Simulation summary

Bi$_2$NiO$_4$ (space group P4/ncc) by HSE -> volume 14.7 Å³ per atom
AuSc15Ge8Se32 (space group C2/m) by r2SCANh -> volume 25.6 Å³ per atom
CaYHf$_2$N$_4$(01$\bar{1}$8) (space group R$\bar{3}$m) by r²SCAN -> surface energy 1.28 J/m²
Ge7N8 (space group Cm) by r2SCAN+rVV10 -> calculated least direct gap 0.41 eV